First-principles data

ZrPtSi (space group F-43m), fixed TiPtSi cell | optB88-vdW | bulk modulus K 254 GPa